First-principles data

1. Cu2GeS2Se2Zn in Fmm2, free holes: HSE06 with spin–orbit coupling absolute Seebeck coefficient S(T = 600 K) at doping level N = 1e+18 cm⁻³ 582 μV K⁻¹, absolute Seebeck coefficient S(T = 600 K) at doping level N = 1e+19 cm⁻³ 386 μV K⁻¹, absolute Seebeck coefficient S(T = 600 K) at doping level N = 1e+20 cm⁻³ 212 μV K⁻¹, absolute Seebeck coefficient S(T = 600 K) at doping level N = 1e+21 cm⁻³ 117 μV K⁻¹